{"compound": "HfZrO4", "space_group": "Cmmm", "system": "(010) surface, 13.8 Å film", "method": "HSE06@PBE", "EA [eV]": 3.16}
{"compound": "LiScO2", "space_group": "P41212", "system": "(001) surface, 8.2 Å film", "method": "hybrid DFT (HSE06)", "EA [eV]": 1.37}